Calculated properties

r2SCAN meta-GGA gives the (010) surface of TiSnO4 (space group Pmn21) a surface energy σ of 1.05 J/m2.

r2SCAN meta-GGA gives the (101) surface of Ga24SnSi5O48 (space group P2/m) a surface energy σ of 0.92 J/m2.

r2SCAN meta-GGA predicts that a (102)-oriented surface of intermetallic YSc4Zr (space group Amm2) has a surface energy σ of 1.26 J/m2.

r2SCAN meta-GGA gives a (2-10)-oriented surface of Ba8Sr7Bi8In8ZrO48 (space group P1) a surface energy σ of 1.06 J/m2.

r2SCAN meta-GGA gives a (201)-oriented surface of hafnium zirconium germanide (Hf2ZrGe2) (space group P4/mbm) a surface energy σ of 1.88 J/m2.

r2SCAN+rVV10 predicts that a (001)-oriented surface of ordered ZnSe0.2S0.8 (space group I-4m2) has a surface energy σ of 0.85 J/m2.

r2SCAN+rVV10 predicts that a (321)-oriented surface of phosphorus trioxide (P4O6) (space group I-43m) has a surface energy σ of 0.07 J/m2.

r2SCAN meta-GGA gives a (11-20)-oriented surface of intermetallic Y2Au2Zn15 (space group R-3m) a surface energy σ of 1.23 J/m2.

r2SCAN+rVV10 gives the (001) surface of Ni4Pt5 (space group I4/mmm) a surface energy σ of 2.20 J/m2.

r2SCAN+U gives a (01-18)-oriented surface of barium strontium vanadium oxide (BaSr2V2O8) (space group R-3m) a surface energy σ of 0.75 J/m2.

r2SCAN meta-GGA gives a (14-50)-oriented surface of intermetallic La3Ga4 (space group R-3) a surface energy σ of 0.83 J/m2.

r2SCAN meta-GGA gives a (103)-oriented surface of manganese nickel arsenide (MnNi7As2) (space group I4/mmm) a surface energy σ of 1.44 J/m2.

r2SCAN meta-GGA gives the (102) surface of Fe4Co (space group I4/mmm) a surface energy σ of 2.74 J/m2.

r2SCAN meta-GGA gives a (101)-oriented surface of barium cyanamide (BaCN2) (space group I4/mcm) a surface energy σ of 0.63 J/m2.

r2SCAN meta-GGA predicts that a (031)-oriented surface of intermetallic Li2Ag5Cd (space group Pbam) has a surface energy σ of 0.86 J/m2.

r2SCAN+rVV10 predicts that a (221)-oriented surface of intermetallic Cr3Au5 (space group Cmmm) has a surface energy σ of 1.48 J/m2.

r2SCAN+rVV10 gives a (20-1)-oriented surface of Ga3AsTeSe2 (space group Cm) (remark: may be polar) a surface energy σ of 0.60 J/m2.

r2SCAN meta-GGA gives a (211)-oriented surface of thallium iridate pyrochlore a surface energy σ of 1.34 J/m2.

DFT (PBEsol) predicts that a (041)-oriented surface of ruthenium silicide (Ru5Si3) (space group Pbam) has a surface energy σ of 2.36 J/m2.

r2SCAN meta-GGA predicts that a (11-3)-oriented surface of palladium hafnium zirconium oxide (PdHf14ZrO32) (space group P1) has a surface energy σ of 1.27 J/m2.

r2SCAN meta-GGA gives a (110)-oriented surface of Ra3In2(PO4)4 (space group P21/c) (remark: may be polar) a surface energy σ of 0.81 J/m2.

r2SCAN+rVV10 gives a (100)-oriented surface of intermetallic SrRhBi2 (space group P4/nmm) a surface energy σ of 0.64 J/m2.

r2SCAN meta-GGA gives the (100) surface of Sc5Zr5Ga6 (space group Amm2) a surface energy σ of 1.60 J/m2.

r2SCAN meta-GGA gives a (013)-oriented surface of intermetallic Ir2Pd (space group Immm) a surface energy σ of 2.15 J/m2.